First-principles data

monoclinic BaPd<sub>2</sub>S<sub>4</sub> (space group #11), calculated at 300 K by DFT (r2SCAN) → lattice thermal conductivity along the a axis 2.6 W/m·K, lattice contribution to the b-axis thermal conductivity 3.7 W/m·K, κ<sub>L</sub>,c 2.2 W/m·K
1T-cobalt ditelluride, Te 3d5/2 level by hybrid DFT (HSE06) → XPS binding energy referenced to E<sub>F</sub> 569.25 eV